First-principles data

* silicon (Fd3̄m, cubic), interstitial S at the perfect 60° dislocation, Burgers vector 1/2⟨110⟩, line along ⟨110⟩, glide plane (111), core structure: glide set, with a 5/7 ring and its core atoms paired along the line, one defect per 15.4 Å of line: r2SCAN (remark: this method missed its lab check) E_b to the dislocation (E_b > 0 attractive), E_F − E_VBM = 0.21 eV 2.73 eV, E_b to the dislocation (E_b > 0 attractive), E_F − E_VBM = 0.34 eV 2.73 eV
* Ge (Fd-3m), interstitial Pd at the Lomer edge dislocation, Burgers vector 1/2⟨110⟩, line along ⟨110⟩, glide plane (001), core structure: 5/7 ring, one defect per 16.1 Å of line: dielectric-dependent r2SCAN hybrid on r2SCAN geometries (remark: the same calculation in r2SCAN missed its lab check in Si; an electronic state is unsure; the crystal between the cell's cores is strongly sheared) segregation energy to the dislocation for charge state 0, sign chosen so that positive means attraction 1.07 eV
* silicon carbide (P6₃mc, hexagonal), interstitial O at the threading edge (a-type) dislocation, polytype 4H, 1/3⟨11-20⟩(11̄00) slip system, ξ = [0001], minimum-energy core among those found, linear defect density of 1 per 10.1 Å: HSE06 on r2SCAN geometries (remark: the same calculation in r2SCAN missed its lab check in Si; the clean core has a lower form, which was corrected for; may not be converged with the cell's size; a better reconstructed core would probably bind less) E_b to the dislocation (E_b > 0 attractive), E_F − E_VBM = 0.97 eV 7.42 eV, E_b to the dislocation (E_b > 0 attractive), E_F − E_VBM = 1.89 eV 6.46 eV
* gallium antimonide (F4̄3m, cubic), Fe on Ga's site at the Sb core of the 30° Shockley partial, Burgers vector 1/6⟨112⟩, line along ⟨110⟩, glide plane (111), core structure: glide set, with its core atoms paired along the line, one defect per 17.3 Å of line: r2SCAN (remark: this method missed its lab check in Si; includes the potential of a charged line, which depends on the cell) E_b to the dislocation (E_b > 0 attractive), E_F − E_VBM = 0.09 eV 0.40 eV, E_b to the dislocation (E_b > 0 attractive), E_F − E_VBM = 0.36 eV 0.44 eV
* aluminum nitride (P6₃mc, hexagonal), C on N's site at the threading screw (c-type) dislocation, Burgers vector b = [0001], ξ ∥ [0001], most stable core structure found, defect spacing of 10.0 Å along the dislocation line: HSE06 on r2SCAN geometries (remark: the same calculation in r2SCAN missed its lab check in Si) E_b to the dislocation (E_b > 0 attractive), E_F − E_VBM = 1.8 eV 3.77 eV, E_b to the dislocation (E_b > 0 attractive), E_F − E_VBM = 3.94 eV 1.55 eV
* InP (F-43m), O on P's site at the In core of the Lomer edge dislocation, Burgers vector 1/2⟨110⟩, line along ⟨110⟩, glide plane (001), core structure: 5/7 ring, one defect per 16.7 Å of line: r2SCAN (remark: this method missed its lab check in Si; includes the potential of a charged line, which depends on the cell; the crystal between the cell's cores is strongly sheared) segregation energy to the dislocation for charge state +1, sign chosen so that positive means attraction 1.62 eV
* platinum (Fm3̄m, cubic), P on Pt's site at the 1/2⟨110⟩ 60° dislocation, b = 1/2⟨110⟩, ξ ∥ ⟨110⟩, (111) glide plane, defect repeated periodically every 8.3 Å along the line: r2SCAN on PBEsol geometries (remark: this method missed its lab check in other metals) segregation energy to the dislocation, sign chosen so that positive means attraction 1.80 eV
* gallium phosphide (F4̄3m, cubic), In on Ga's site at the Ga core of the 30° Shockley partial, Burgers vector 1/6⟨112⟩, line along ⟨110⟩, glide plane (111), core structure: glide set, with its core atoms paired along the line, one defect per 15.4 Å of line: HSE06 on r2SCAN geometries (remark: the same calculation in r2SCAN missed its lab check in Si) segregation energy to the dislocation for charge state 0, sign chosen so that positive means attraction 0.23 eV